Simulation summary

spin-polarised G₀W₀@r²SCAN (with r²SCAN+U's spin-orbit coupling added) gives Ca2CrNbO6 [P2_1/c, monoclinic] (start: r²SCAN) a G0W0 quasiparticle band gap including spin-orbit coupling (r2SCAN starting point) of 2.99 eV, a CBM exchange splitting Δ_ex (G₀W₀/r²SCAN + SOC) of 0.00 eV and a spin-orbit-corrected offset of the lowest empty d level above E_C in single-shot GW starting from r2SCAN of 0.00 eV.